{"formula": "4H-SiC", "case": "Sc-C pair (Sc_{Si}–C_{Si}), 4H polytype, charge -1, on the Si site with 4 C at 1.88 to 1.89 Å, atom: Sc with 4 C at 2.10 to 2.15 Å, part of the defect", "xc": "PBEsol ΔSCF on r2SCAN geometries", "remark": "such values missed their lab check, which had only other elements", "Sc 2p XPS chemical shift vs. Sc on the Si site (q = -1) [eV]": -0.04}
{"formula": "monoclinic HfO₂", "case": "Sc-S pair (Sc_{Hf}–S_{O}), charge -1, on the O site with 3 Hf at 2.04 to 2.14 Å, atom: Sc with 6 O at 2.04 to 2.58 Å and 1 S at 2.35 Å, part of the defect", "xc": "r2SCAN ΔSCF", "remark": "such values missed their lab check, which had only other elements", "Sc 2p XPS chemical shift vs. Sc on the Hf site (q = -1) [eV]": -0.51, "Sc 2p BE shift due to initial-state effects, relative to the Sc-on-Hf defect at q = -1 [eV]": -0.31, "final-state contribution to the Sc 2p core-level shift relative to Sc on the Hf site in charge state -1 [eV]": -0.20}
{"formula": "GaN", "case": "Sc-Mg pair (Sc_{Ga}–Mg_{Ga}), charge -1, atom: Sc with 4 N at 2.03 to 2.07 Å, part of the defect", "xc": "HSE06 ΔSCF on r2SCAN geometries", "remark": "such values missed their lab check, which had only other elements", "Sc 2p XPS chemical shift vs. Sc on the Ga site (q = 0) [eV]": -0.55}
{"formula": "monoclinic ZrO₂", "sg": "P2₁/c", "case": "Ta-Sc pair (Ta_{Zr}–Sc_{Zr}), charge 0, atom: Sc with 7 O at 2.06 to 2.39 Å, part of the defect", "xc": "PBEsol ΔSCF on r2SCAN geometries", "remark": "such values missed their lab check, which had only other elements", "Sc 2p XPS chemical shift vs. Sc on the Zr site (q = -1) [eV]": 0.24}